* monoclinic Hg₄Mg₃Zn₃S₄Te₆ (Pm): r²SCAN (remark: doubtful: it includes the strain energy of another functional's geometry) mixing enthalpy with respect to Cm Hg₂Zn₃S₂Te₃ and Cm Hg₂Mg₃S₂Te₃ 6.636 meV/atom
* monoclinic Si₂GeN₄ (010) (P2₁/m), 4.4-Å-thick slab: GGA-PBEsol electron affinity χ 5.24 eV
* half-Heusler ZrCoBi, neutral Bi antisite on the Zr site, 48-atom host supercell: r2SCAN+rVV10 M_tot per cell 1 Bohr magnetons, largest atomic spin magnetic moment 0.457 Bohr magnetons
* tetragonal HfTaB₂ (110) (P4/mmm), 9.3-Å-thick slab: r2SCAN+rVV10 density of states within about 0.2 eV of the Fermi energy 0.543 states/eV per atom
* orthorhombic HfO₂ (Pbca): HSE06@PBE calculated bandgap 5.84 eV [experiment: HfO2 (phase not stated): band gap = 6.0 eV]
* rhombohedral CdZn₂O₃ (R3): GGA-PBEsol (remark: doubtful: the gap is so narrow that the bands may be inverted) m_h* (harmonic average over directions) 0.206 m_e
* monoclinic Cd₂MgZnS₃Te (Pm): PET-MAD-S 1.6 (machine-learned potential) cell volume per atom 25.4 A^3/atom
* In2TeSe (R3m), sheet, 3 layers: r2SCAN+D3(BJ) (remark: doubtful) electron affinity χ 4.15 eV
* InP: HSE06@PBE calculated largest eigenvalue gap in the neighborhood of the Fermi level 1.324 eV, calculated gap between the highest occupied and lowest unoccupied levels 1.324 eV [experiment: band gap = 1.34 eV (zincblende, 300 K, direct)]
* rhombohedral Ta₂VB₆ (R-3m): GGA-PBE theoretical density 9.970 g/cc, average nearest-neighbor distance 1.964 Å, length of lattice vector a 5.311 Å, cell parameter along the c axis 9.772 Å, mean interatomic distance between vanadium and its 12 nearest neighbouring atoms 2.401 Å, mean interatomic distance between tantalum and its 12 nearest neighbouring atoms 2.408 Å
* TlAuP2 (R3m), neutral P-on-Tl antisite, 28-atom cell, from the pure elements: PET-MAD-S 1.6 (machine-learned potential) ΔE_f -1.61 eV
* tetragonal Ti₅CN₄ (I4/m), Mo-on-Ti substitution (next to 2 C and 4 N), 1 out of 15: MACE-MPA-0 (machine-learned potential) ΔE_sub 2.21 eV
* rutile CrO₂ (001) (P4₂/mnm), 7.2-Å-thick slab: GGA-PBEsol density of states within about 0.2 eV of the Fermi energy 0.167 states/eV per atom, DOS spin polarization near E_F 83.05 %, largest atomic spin magnetic moment 2.609 Bohr magnetons
* orthorhombic TiNbO₄ (Cmmm): GGA-PBEsol length of lattice vector a 6.623 Å, b lattice parameter 6.761 Å, cell parameter along the c axis 2.953 Å, theoretical density 5.143 g/cc, average nearest-neighbor distance 1.981 Å, separation of the closest pair of atoms 1.969 Å
* monoclinic Hf₂Ta₂NbC₅ (Cm), Sc-on-Ta substitution (site 2 of 2), 1 out of 6: GGA-PBE (remark: doubtful: it relaxed to a cell whose proportions differ from the given one's by over 8%) ΔE_sub -0.53 eV
* monoclinic TiSnSSe₃ (Cm), 2D form, 1 layer thick: PBE+D3(BJ) work function 5.63 eV
* Ge (Ia-3), (110) surface, 4.9 Å film, hydrogen-capped: rSCAN VBM depth below vacuum 5.06 eV
* monoclinic Pt₂GeSi (Pm), Au-on-Pt substitution (site 2 of 8), 1 out of 16: PET-OMat-S (machine-learned potential) ΔE_sub 1.44 eV
* thortveitite-type In2Ge2O7 (C2/m), (110) surface, 5.3 Å film: LDA (remark: doubtful: it includes the strain energy of another functional's geometry) surface energy σ 1.31 J/m²
* ZrTi2N3 (P-3m1), (10-10) surface, 8.0 Å film: PW91 (remark: doubtful: it includes the strain energy of another functional's geometry) surface energy σ 2.76 J/m²
* zincblende SiGe: PBE0@PBE calculated minimum direct energy gap 2.712 eV
* monoclinic MgMnO₂ (C2/m): r²SCAN largest atomic spin magnetic moment 4.483 Bohr magnetons
* monoclinic Bi₄Sb₂Te₉ (C2/m), 2D form, 2-layer slab: PBE+D3(BJ) electron affinity χ 4.37 eV
* orthorhombic Ti₄C₂Te₃Se (Amm2): rev-vdW-DF2 cell volume per atom 21.8 A^3/atom